{"compound": "YPt3B2", "space_group": "P6/mmm", "method": "r2SCAN-L", "formation energy [eV/atom]": -0.5}
{"compound": "La2W4Si3GeC2", "space_group": "I4mm", "method": "PBEsol", "density of states within about 0.4 eV of the Fermi level [states/eV per atom]": 0.445, "shear modulus (Hill average) [GPa]": 118.5, "Young's modulus (Hill average) [GPa]": 294.1, "highest zone-centre vibration of the computed cell [cm⁻¹]": 751.7, "energy of mixing from LaW2Si2C and LaW2Ge2C in the P4/mmm structure [meV/atom]": -2.152, "Poisson's ratio (Hill average)": 0.240}
{"compound": "Zr5WC3", "space_group": "P3m1", "method": "LDA", "remark": "doubtful: it includes the strain energy of another functional's geometry", "formation energy [eV/atom]": -0.5}
{"compound": "InGa4BP6", "space_group": "P3m1", "method": "PBEsol", "computed band gap [eV]": 0.2}